{"formula": "a-InGaZnO₄ obtained at a quenching rate of 270 K ps⁻¹", "case": "O atom (bonded to 3 In and 1 Zn; 2.98 Å from the defect) at interstitial H (charge +1; as a hydroxyl; nearest metals Zn at 2.6 Å, Zn at 2.6 Å, Zn at 2.7 Å, In at 2.9 Å and Ga at 3.1 Å)", "xc": "DFT (r2SCAN)", "remark": "such values missed their lab check; a learned potential made the glass", "C_Q (e²qQ/h) of ¹⁷O [MHz]": -2.90, "EFG tensor asymmetry": 0.79}
{"formula": "hydroxylated α-cristobalite SiO₂(101) (single silanols, 4.9 OH/nm²)", "case": "O atom (in Cl3GeH2HfO3; bonded to H and Ge; accepting an H bond from O, donating an H bond to O; one of 2 alike) of the adsorbed product of the step Ge-O-H* + HfCl4 → Ge-O-HfCl3* + HCl (earlier: GeCl4 binds at O-H and loses Cl as HCl, then H2O replaces the grafted group's Cl with OH, releasing HCl (three times)), adsorbed at a surface density of 0.61 × 10¹⁴ per cm²", "xc": "PBEsol ΔSCF on r2SCAN+rVV10 geometries", "remark": "its lab check passed, but had no case like this; the product may have lower forms", "O 1s core ionization energy (relative to the vacuum level of the surface with no adsorbate, calibrated using one experimental peak) [eV]": 537.86, "O 1s chemical shift referenced to the substrate's own O 1s line [eV]": -0.08}